AuInSn in No. 131 / r²SCAN / real part of the dielectric constant at a wavelength of 633 nm -21 / imaginary part of the dielectric function at 633 nm 28
Ca2Zn6Ge3 in No. 189 / r²SCAN / bulk elastic modulus 68 GPa